K4SrP2S8 (space group Ibam, no. 72) / r2SCAN+rVV10 shifted to the HSE06 gap / onset of direct absorption at 1 per μm: 4.16 eV / calculated onset above band gap: 0.13 eV / onset of direct absorption at 10 per μm: 4.43 eV / direct absorption at 589 nm: 0.00 per μm / efficiency of an ideal solar cell 0.5 μm thick by direct absorption: 0.0 %
CsCuCrCl6 (space group C2, no. 5) / r2SCAN+U+rVV10 shifted to the HSE06 gap / onset of direct absorption at 1 per μm: 2.90 eV / calculated onset above band gap: 0.03 eV / onset of direct absorption at 10 per μm: 3.69 eV / direct absorption at 589 nm: 0.00 per μm / efficiency of an ideal solar cell 0.5 μm thick by direct absorption: 2.6 %
C15H18O5S2 (space group Cc, no. 9) / r2SCAN+rVV10 shifted to the HSE06 gap / onset of direct absorption at 1 per μm: 4.91 eV / calculated onset above band gap: 0.03 eV / onset of direct absorption at 10 per μm: 5.26 eV / direct absorption at 589 nm: 0.00 per μm / efficiency of an ideal solar cell 0.5 μm thick by direct absorption: 0.0 %
CsTlAg2Cl4 (space group I222, no. 23) / r2SCAN shifted to the HSE06 gap+SOC / onset of direct absorption at 1 per μm: 3.99 eV / calculated onset above band gap: 0.66 eV / onset of direct absorption at 10 per μm: 4.54 eV / direct absorption at 589 nm: 0.00 per μm / efficiency of an ideal solar cell 0.5 μm thick by direct absorption: 0.1 %
Sr2InO3F (space group P4/nmm, no. 129) / r2SCAN shifted to the HSE06 gap / onset of direct absorption at 1 per μm: 4.55 eV / calculated onset above band gap: 0.99 eV / onset of direct absorption at 10 per μm: 5.29 eV / direct absorption at 589 nm: 0.00 per μm / efficiency of an ideal solar cell 0.5 μm thick by direct absorption: 0.0 %
SrMoO4 (space group Cmcm, no. 63) / r2SCAN shifted to the HSE06 gap / onset of direct absorption at 1 per μm: 5.59 eV / calculated onset above band gap: 0.13 eV / onset of direct absorption at 10 per μm: 5.75 eV / direct absorption at 589 nm: 0.00 per μm / efficiency of an ideal solar cell 0.5 μm thick by direct absorption: 0.0 %
EuPS3 (space group P21/c, no. 14) / r2SCAN shifted to the HSE06 gap / onset of direct absorption at 1 per μm: 2.82 eV / calculated onset above band gap: 0.07 eV / onset of direct absorption at 10 per μm: 3.00 eV / direct absorption at 589 nm: 0.00 per μm / efficiency of an ideal solar cell 0.5 μm thick by direct absorption: 6.8 %
Na5PS4F2 (space group Amm2) / r2SCAN shifted to the HSE06 gap / onset of direct absorption at 1 per μm: 4.04 eV / calculated onset above band gap: 0.35 eV / onset of direct absorption at 10 per μm: 5.11 eV / direct absorption at 589 nm: 0.00 per μm / efficiency of an ideal solar cell 0.5 μm thick by direct absorption: 0.1 %
CaNiSnO(PO4)2 (space group Pnma, no. 62) / r2SCAN+U shifted to the HSE06 gap / onset of direct absorption at 1 per μm: 5.13 eV / calculated onset above band gap: 0.61 eV / onset of direct absorption at 10 per μm: 6.26 eV / direct absorption at 589 nm: 0.00 per μm / efficiency of an ideal solar cell 0.5 μm thick by direct absorption: 0.0 %
AgTeOF3 (space group P42/n, no. 86) / r2SCAN shifted to the HSE06 gap / onset of direct absorption at 1 per μm: 4.90 eV / calculated onset above band gap: 0.35 eV / onset of direct absorption at 10 per μm: 5.02 eV / direct absorption at 589 nm: 0.00 per μm / efficiency of an ideal solar cell 0.5 μm thick by direct absorption: 0.0 %
CsNaSnO3 (space group Cmcm, no. 63) / r2SCAN shifted to the HSE06 gap / onset of direct absorption at 1 per μm: 3.86 eV / calculated onset above band gap: 0.33 eV / onset of direct absorption at 10 per μm: 4.99 eV / direct absorption at 589 nm: 0.00 per μm / efficiency of an ideal solar cell 0.5 μm thick by direct absorption: 0.4 %
Li6Hf2ZrN6 (space group P-31m, no. 162) / r2SCAN shifted to the HSE06 gap / onset of direct absorption at 1 per μm: 3.69 eV / calculated onset above band gap: 0.82 eV / onset of direct absorption at 10 per μm: 3.79 eV / direct absorption at 589 nm: 0.00 per μm / efficiency of an ideal solar cell 0.5 μm thick by direct absorption: 0.5 %
NaBiP4O12 (space group P21/c, no. 14) / r2SCAN shifted to the HSE06 gap+SOC / onset of direct absorption at 1 per μm: 5.40 eV / calculated onset above band gap: 0.03 eV / onset of direct absorption at 10 per μm: 5.43 eV / direct absorption at 589 nm: 0.00 per μm / efficiency of an ideal solar cell 0.5 μm thick by direct absorption: 0.0 %
BaZn(SeO3)2 (space group P21/c) / r2SCAN shifted to the HSE06 gap / onset of direct absorption at 1 per μm: 5.80 eV / calculated onset above band gap: 0.07 eV / onset of direct absorption at 10 per μm: 5.87 eV / direct absorption at 589 nm: 0.00 per μm / efficiency of an ideal solar cell 0.5 μm thick by direct absorption: 0.0 %
Sr2CoO2Cl2 (space group I4/mmm, no. 139) / r2SCAN+U shifted to the HSE06 gap / onset of direct absorption at 1 per μm: 4.22 eV / calculated onset above band gap: 0.14 eV / onset of direct absorption at 10 per μm: 5.12 eV / direct absorption at 589 nm: 0.00 per μm / efficiency of an ideal solar cell 0.5 μm thick by direct absorption: 0.0 %
FeInF5 (space group Immm, no. 71) / r2SCAN+U shifted to the HSE06 gap / onset of direct absorption at 1 per μm: 5.74 eV / calculated onset above band gap: 2.63 eV / onset of direct absorption at 10 per μm: 6.85 eV / direct absorption at 589 nm: 0.00 per μm / efficiency of an ideal solar cell 0.5 μm thick by direct absorption: 0.0 %
C6H5Cl2NaO4S (space group P21/c, no. 14) / r2SCAN+rVV10 shifted to the HSE06 gap / onset of direct absorption at 1 per μm: 4.79 eV / calculated onset above band gap: 0.00 eV / onset of direct absorption at 10 per μm: 4.85 eV / direct absorption at 589 nm: 0.00 per μm / efficiency of an ideal solar cell 0.5 μm thick by direct absorption: 0.0 %
BaP6N12H4 (space group Fmm2, no. 42) / r2SCAN shifted to the HSE06 gap / onset of direct absorption at 1 per μm: 6.14 eV / calculated onset above band gap: 0.37 eV / onset of direct absorption at 10 per μm: 6.59 eV / direct absorption at 589 nm: 0.00 per μm / efficiency of an ideal solar cell 0.5 μm thick by direct absorption: 0.0 %
LaNpO2Cl2 (space group P4mm, no. 99) / r2SCAN shifted to the HSE06 gap / onset of direct absorption at 1 per μm: 2.93 eV / calculated onset above band gap: 0.22 eV / onset of direct absorption at 10 per μm: 4.19 eV / direct absorption at 589 nm: 0.00 per μm / efficiency of an ideal solar cell 0.5 μm thick by direct absorption: 4.2 %
Na3WF8 (space group C2/c) / r2SCAN+U shifted to the HSE06 gap / onset of direct absorption at 1 per μm: 6.69 eV / calculated onset above band gap: 3.29 eV / onset of direct absorption at 10 per μm: 7.74 eV / direct absorption at 589 nm: 0.00 per μm / efficiency of an ideal solar cell 0.5 μm thick by direct absorption: 0.0 %
C11H17ClO2 (space group P-1, no. 2) / r2SCAN+rVV10 shifted to the HSE06 gap / onset of direct absorption at 1 per μm: 5.64 eV / calculated onset above band gap: 0.05 eV / onset of direct absorption at 10 per μm: 5.65 eV / direct absorption at 589 nm: 0.00 per μm / efficiency of an ideal solar cell 0.5 μm thick by direct absorption: 0.0 %
C18F16 (space group P-1, no. 2) / r2SCAN+rVV10 shifted to the HSE06 gap / onset of direct absorption at 1 per μm: 4.07 eV / calculated onset above band gap: 0.53 eV / onset of direct absorption at 10 per μm: 4.16 eV / direct absorption at 589 nm: 0.00 per μm / efficiency of an ideal solar cell 0.5 μm thick by direct absorption: 0.2 %
RbNaV2O6 (space group C2/c, no. 15) / r2SCAN shifted to the HSE06 gap / onset of direct absorption at 1 per μm: 4.87 eV / calculated onset above band gap: 0.01 eV / onset of direct absorption at 10 per μm: 4.96 eV / direct absorption at 589 nm: 0.00 per μm / efficiency of an ideal solar cell 0.5 μm thick by direct absorption: 0.0 %
PdC4N2H6Br2 (space group P21/c, no. 14) / r2SCAN+rVV10 shifted to the HSE06 gap / onset of direct absorption at 1 per μm: 3.63 eV / calculated onset above band gap: 0.01 eV / onset of direct absorption at 10 per μm: 3.94 eV / direct absorption at 589 nm: 0.00 per μm / efficiency of an ideal solar cell 0.5 μm thick by direct absorption: 0.6 %
Tl3CeF7 (space group Cm, no. 8) / r2SCAN shifted to the HSE06 gap / onset of direct absorption at 1 per μm: 2.96 eV / calculated onset above band gap: 0.03 eV / onset of direct absorption at 10 per μm: 3.14 eV / direct absorption at 589 nm: 0.00 per μm / efficiency of an ideal solar cell 0.5 μm thick by direct absorption: 5.0 %
Cs3Rb(TeO3)2 (space group P-3m1, no. 164) / r2SCAN+rVV10 shifted to the HSE06 gap / onset of direct absorption at 1 per μm: 4.81 eV / calculated onset above band gap: 0.16 eV / onset of direct absorption at 10 per μm: 4.85 eV / direct absorption at 589 nm: 0.00 per μm / efficiency of an ideal solar cell 0.5 μm thick by direct absorption: 0.0 %
Mn3(AsO4)2 (space group P21/c, no. 14) / r2SCAN+U shifted to the HSE06 gap / onset of direct absorption at 1 per μm: 4.12 eV / calculated onset above band gap: 0.92 eV / onset of direct absorption at 10 per μm: 5.51 eV / direct absorption at 589 nm: 0.00 per μm / efficiency of an ideal solar cell 0.5 μm thick by direct absorption: 0.2 %
C2H6Br2S (space group P21/c, no. 14) / r2SCAN+rVV10 shifted to the HSE06 gap / onset of direct absorption at 1 per μm: 3.53 eV / calculated onset above band gap: 0.01 eV / onset of direct absorption at 10 per μm: 3.63 eV / direct absorption at 589 nm: 0.00 per μm / efficiency of an ideal solar cell 0.5 μm thick by direct absorption: 1.1 %
GeF3 (space group P42/mcm, no. 132) / r2SCAN shifted to the HSE06 gap / onset of direct absorption at 1 per μm: 5.85 eV / calculated onset above band gap: 0.43 eV / onset of direct absorption at 10 per μm: 5.89 eV / direct absorption at 589 nm: 0.00 per μm / efficiency of an ideal solar cell 0.5 μm thick by direct absorption: 0.0 %
C10H16N6O6 (space group P21/c, no. 14) / r2SCAN+rVV10 shifted to the HSE06 gap / onset of direct absorption at 1 per μm: 5.41 eV / calculated onset above band gap: 0.07 eV / onset of direct absorption at 10 per μm: 6.55 eV / direct absorption at 589 nm: 0.00 per μm / efficiency of an ideal solar cell 0.5 μm thick by direct absorption: 0.0 %
Li2ErTmS4 (space group P2/m, no. 10) / r2SCAN shifted to the HSE06 gap (remark: 4f levels left out) / onset of direct absorption at 1 per μm: 4.00 eV / calculated onset above band gap: 1.06 eV / onset of direct absorption at 10 per μm: 4.05 eV / direct absorption at 589 nm: 0.00 per μm / efficiency of an ideal solar cell 0.5 μm thick by direct absorption: 0.0 %
CsInAl2Br8 (space group R-3, no. 148) / r2SCAN+rVV10 shifted to the HSE06 gap / onset of direct absorption at 1 per μm: 4.48 eV / calculated onset above band gap: 0.09 eV / onset of direct absorption at 10 per μm: 4.82 eV / direct absorption at 589 nm: 0.00 per μm / efficiency of an ideal solar cell 0.5 μm thick by direct absorption: 0.0 %